{"compound": "TaW3", "space_group": "P4/mmm", "method": "r²SCAN", "interband imaginary permittivity ε″ at 3 eV": 20, "interband imaginary permittivity ε″ at 5 eV": 20}
{"compound": "Cu5Al", "space_group": "Amm2", "method": "r²SCAN", "interband imaginary permittivity ε″ at 3 eV": 7.6, "interband imaginary permittivity ε″ at 5 eV": 6.8}